DFT results

formula & symmetry & system & method & remark & result & lab value \\
\hline
W2Mo & Cmme & (110) surface, 3.8 Å film & DFT-PBEsol & - & work function 4.36 eV & - \\
Heusler MnRh$_{2}$Sn & - & - & DFT-PBEsol & - & density of states within about 0.2 eV of the Fermi level 0.525 states/eV per atom; mean Fermi velocity 4.130 10⁵ m/s; spin polarisation near the Fermi level 2.01 %; largest spin moment on one atom 3.640 μB & - \\
Bi$_{4}$S$_{3}$Te$_{3}$ & No. 2 & neutral bismuth vacancy (site 1 of 2), 30-atom supercell & PBEsol0 & - & theoretical gap between filled and empty levels 1.121 eV; net spin moment of the cell 1 μB; largest spin moment on one atom 0.323 μB & - \\
zinc-blende GaAs & F-43m & (110) surface, 18.4 Å film & PBE+D3(BJ) & - & ionization potential 4.87 eV & ionisation energy = 5.4 eV (single crystal, (110) face, cleaved surface, photoelectric yield spectra) \\
SiGeCO$_{6}$ & No. 3 & - & DFT-PBE & - & mean electron mass 0.67 electron masses & - \\
ZnNi$_{3}$O$_{4}$ & No. 221 & - & DFT-r2SCAN & not the ground state; doubtful & volume 9.3 Å³ per atom & - \\
Suzuki phase Na$_{6}$MnCl$_{8}$ & - & - & DFT-HSE06 & - & largest spin moment on one atom 4.527 μB & - \\
TaNbO$_{5}$ & No. 6 & - & DFT-PBEsol & - & lattice constant a 3.841 Å; lattice constant b 3.854 Å; lattice constant c 6.775 Å & - \\
Hf$_{2}$SiGeO$_{8}$ & No. 2 & - & PBE0 & doubtful: it includes the strain energy of another functional's geometry & energy of mixing from Hf3GeO8 and Si3GeO8 in the C2/m structure 71.96 meV/atom & - \\
θ-aluminum(III) oxide(1 0 0) & - & 22.9 Å thick film & AM05 & doubtful & theoretical smallest direct gap 3.463 eV & bulk Al2O3 (α (corundum), R-3c): band gap = 9.0 eV (approximate value) \\
cubic barium dichloride & - & - & DFT-PBEsol & - & energy of formation -2.65 eV per atom & BaCl2 (α, Pnma): formation enthalpy = -858.6 kJ/mol (298.15 K, solution calorimetry) \\
Pt$_{8}$GeSi$_{3}$ & No. 12 & neutral antisite germanium on the platinum sublattice (next to 2 Ge, 6 Pt and 2 Si), vs. pure elements, 24 atoms/cell & AM05 & doubtful: it includes the strain energy of another functional's geometry & defect formation energy 2.07 eV & - \\
PtNiGeSi(0 1 0) & No. 26 & 12.0 Å thick film & MACE-MPA-0 (machine-learned potential) & - & surface energy 1.46 J/m² & - \\
Co$_{2}$NiSi$_{6}$ & No. 164 & - & DFT (LDA) & doubtful: it includes the strain energy of another functional's geometry & energy of formation -0.59 eV per atom & - \\
W$_{3}$MoSi$_{8}$ & No. 65 & - & MACE-MPA-0 (machine-learned potential) & - & volume 13.5 Å³ per atom & - \\
SiGe$_{2}$C & No. 115 & indium substitutional on silicon, site fraction 1/8 & PBE+D3 & - & density of states within about 0.4 eV of the Fermi level 0.190 states/eV per atom & - \\
Zr$_{2}$SiGe(0 1 0) & No. 31 & 7.0 Å thick film & optB88-vdW & doubtful & density of states within about 0.2 eV of the Fermi level 0.491 states/eV per atom & - \\
Fe$_{2}$CoMn(1 1 0) & No. 123 & 3.9 Å thick film & DFT-PBEsol & - & net moment 2.49 μB per atom & - \\
cubic potassium tetrahydridoborate(1 1 0) & No. 216 & 11.9 Å thick film & DFT-PBE & - & distance between the film's outermost nuclei 11.37 Å; shortest distance between two atoms 1.228 Å & - \\
CuCr$_{2}$Se$_{4}$ & No. 141 & iron substitutional on copper, site fraction 1/4 & DFT-PBEsol & - & spin polarisation near the Fermi level 30.09 %; net spin moment of the cell 24.7 μB; largest spin moment on one atom 2.838 μB & - \\
CdZnTe$_{2}$(11$\bar{2}$0) & No. 156 & 8.8 Å thick film & DFT-r2SCAN & - & mean distance to the nearest neighbour 2.655 Å; distance between the film's outermost nuclei 7.420 Å; shortest distance between two atoms 2.577 Å & - \\
ZnGeCl$_{6}$ & - & neutral antisite germanium on the zinc sublattice in a sheet, 32-atom supercell & HSE03 & - & ionization potential 7.29 eV & - \\
Al$_{3}$PAsSb(11$\bar{2}$0) & No. 156 & 4.1 Å thick film & DFT-PBE & - & ionization potential 5.56 eV & - \\
W7Mo & C2/m & Zr substituting for W (site 3 of 4), 1 in 21 & DFT-r2SCAN & - & substitution energy 0.04 eV & - \\
Y$_{2}$ScNbO$_{7}$ & No. 8 & - & DFT-PBE & - & lowest optical phonon at the zone centre (negative if imaginary) 89.95 cm⁻¹ & - \\
spinel CdCr2S4 & Fd-3m & Pt substituting for Cr, 12.5% Pt & WC & doubtful: the moment doesn't fit the electron count, so bands are partly filled on this k-mesh & theoretical widest gap near the Fermi level 0.415 eV; theoretical gap between filled and empty levels 0.000 eV & undoped CdCr2S4 (spinel, Fd-3m): optical gap = 1.6 eV (300 K, approximate) \\
WMoN$_{2}$ & No. 156 & vanadium substitutional on tungsten (site 2 of 3), 16.7% V doping & DFT-PBE & - & lattice constant a 2.951 Å; lattice constant c 18.77 Å; mean distance from the doped site to its 4 nearest neighbours 1.887 Å; change in volume per atom -0.662 % & - \\
Co & Fd-3m & (111) surface, 13.2 Å film & DFT-PBE & - & net moment 1.73 μB per atom & - \\
Cu$_{2}$TeSe(11$\bar{2}$0) & No. 187 & 8.1 Å thick film & DFT-PBE & - & mean distance to the nearest neighbour 2.496 Å; distance between the film's outermost nuclei 7.591 Å; shortest distance between two atoms 2.440 Å & - \\
MnZnS$_{2}$(11$\bar{2}$0) & No. 156 & 7.7 Å thick film & DFT-PBEsol & not the ground state & surface energy 0.49 J/m² & - \\
β-Si3N4 & P63/m & - & DFT-HSE06 & - & theoretical widest gap near the Fermi level 5.842 eV; theoretical gap between filled and empty levels 5.842 eV & Si3N4 (amorphous): band gap = 5.0 eV (stoichiometric) \\
ZrSnS$_{4}$ & No. 10 & isolated sheet, 3 monolayers & r2SCAN+D3(BJ) & - & theoretical band gap 0.53 eV & - \\